Calculated properties

At the a photovoltaic cell's simulation (drift-diffusion, with HSE06's gap and AMSET on r2SCAN's bands) level, Ga₇Al₄As₁₁ (Imm2, no. 44) (light: lamp, lifetime: 1, gap: HSE06, bands: semilocal) shows a PV cell efficiency (lamp illumination) of 31.3 %, a Voc (lamp illumination) of 0.84 V, a short-circuit responsivity under the lamp spectrum of 471 mA/W and a fill factor (FF) under the lamp of 79 %. At the a photovoltaic cell's simulation (drift-diffusion, with HSE06's gap and AMSET on r2SCAN's bands) level, In₁₃P₁₁S₃ (Cc, no. 9) shows a PV cell efficiency (lamp illumination) of 21.5 %, a fill factor (FF) under the lamp of 74 %, a short-circuit responsivity under the lamp spectrum of 443 mA/W and a Voc (lamp illumination) of 0.65 V. According to a photovoltaic cell's simulation (drift-diffusion, with HSE06's gap and AMSET on r2SCAN's bands), CdZn₂TeSe₂ (Cc, no. 9) (light: lamp, lifetime: 1, gap: HSE06, bands: semilocal) has a PV cell efficiency (lamp illumination) of 30.5 %, a Voc (lamp illumination) of 0.86 V, a short-circuit responsivity under the lamp spectrum of 454 mA/W and a fill factor (FF) under the lamp of 78 %. According to a photovoltaic cell's simulation (drift-diffusion, with HSE06's gap and AMSET on r2SCAN's bands), In₃Al₅As₈ (P-4, no. 81) (light: lamp, lifetime: 1, gap: HSE06, bands: semilocal) has a PV cell efficiency (lamp illumination) of 30.8 %, a Voc (lamp illumination) of 0.89 V, a short-circuit responsivity under the lamp spectrum of 437 mA/W and a fill factor (FF) under the lamp of 80 %. According to a photovoltaic cell's simulation (drift-diffusion from r2SCAN and HSE06, with an input set by hand), Ga₃As₂P (Imm2, no. 44) (light: lamp, lifetime: 1, gap: HSE06, bands: semilocal, shift: 0.1) (remark: with an input set by hand) has a PV cell efficiency (lamp illumination) of 31.6 %, a Voc (lamp illumination) of 0.85 V, a short-circuit responsivity under the lamp spectrum of 468 mA/W and a fill factor (FF) under the lamp of 79 %. According to a photovoltaic cell's simulation (drift-diffusion, with HSE06's gap and AMSET on r2SCAN's bands), Li2Pb2S3 (C2/m) has a PV cell efficiency (lamp illumination) of 3.8 %, a fill factor (FF) under the lamp of 54 %, a short-circuit responsivity under the lamp spectrum of 292 mA/W and a Voc (lamp illumination) of 0.24 V. At the a photovoltaic cell's simulation (drift-diffusion, with HSE06's gap and AMSET on r2SCAN's bands) level, TaOI₂Br (C2/m, no. 12) shows a PV cell efficiency (lamp illumination) of 8 %, a fill factor (FF) under the lamp of 71 %, a short-circuit responsivity under the lamp spectrum of 145 mA/W and a Voc (lamp illumination) of 0.78 V. According to a photovoltaic cell's simulation (drift-diffusion from r2SCAN and HSE06, with an input set by hand), CdZnSe₂ (P-4m2, no. 115) (light: lamp, lifetime: 1, gap: HSE06, bands: semilocal, shift: 0.07) (remark: with an input set by hand) has a PV cell efficiency (lamp illumination) of 31.2 %, a Voc (lamp illumination) of 0.88 V, a short-circuit responsivity under the lamp spectrum of 451 mA/W and a fill factor (FF) under the lamp of 79 %. According to a photovoltaic cell's simulation (drift-diffusion, with HSE06's gap and AMSET on r2SCAN's bands), LiCd2InTe4 (Pmn21) (light: lamp, lifetime: 1, gap: HSE06, bands: semilocal) has a PV cell efficiency (lamp illumination) of 29.4 %, a Voc (lamp illumination) of 0.82 V, a short-circuit responsivity under the lamp spectrum of 462 mA/W and a fill factor (FF) under the lamp of 77 %. According to a photovoltaic cell's simulation (drift-diffusion, with HSE06's gap and AMSET on r2SCAN's bands), LaTaN₂S (P4mm, no. 99) (light: lamp, lifetime: 1, gap: HSE06, bands: semilocal) has a PV cell efficiency (lamp illumination) of 7.7 %, a Voc (lamp illumination) of 0.50 V, a short-circuit responsivity under the lamp spectrum of 242 mA/W and a fill factor (FF) under the lamp of 63 %. At the a photovoltaic cell's simulation (drift-diffusion, with HSE06's gap and AMSET on r2SCAN's bands) level, PbMg₂O₄ (Imma, no. 74) shows a PV cell efficiency (lamp illumination) of 21.3 %, a fill factor (FF) under the lamp of 71 %, a short-circuit responsivity under the lamp spectrum of 426 mA/W and a Voc (lamp illumination) of 0.70 V. At the a photovoltaic cell's simulation (drift-diffusion, with HSE06's gap and AMSET on r2SCAN's bands) level, In7P5S3 (R3m) (light: lamp, lifetime: 1, gap: HSE06, bands: semilocal) shows a PV cell efficiency (lamp illumination) of 21.4 %, a Voc (lamp illumination) of 0.62 V, a short-circuit responsivity under the lamp spectrum of 470 mA/W and a fill factor (FF) under the lamp of 74 %. According to a photovoltaic cell's simulation (drift-diffusion from r2SCAN and HSE06, with an input set by hand), Zn₂AsI (I-42d, no. 122) (light: lamp, lifetime: 1, gap: HSE06, bands: semilocal, shift: -0.2) (remark: with an input set by hand) has a PV cell efficiency (lamp illumination) of 30.2 %, a Voc (lamp illumination) of 0.90 V, a short-circuit responsivity under the lamp spectrum of 432 mA/W and a fill factor (FF) under the lamp of 78 %. According to a photovoltaic cell's simulation (drift-diffusion from r2SCAN+rVV10 and HSE06, with an input set by hand), HgZn4Se5 (P21) (light: lamp, lifetime: 1, gap: HSE06, bands: semilocal, electron mobility: 410, hole mobility: 23, shift: 0.12) (remark: with an input set by hand) has a PV cell efficiency (lamp illumination) of 24.9 %, a Voc (lamp illumination) of 0.98 V, a short-circuit responsivity under the lamp spectrum of 318 mA/W and a fill factor (FF) under the lamp of 80 %.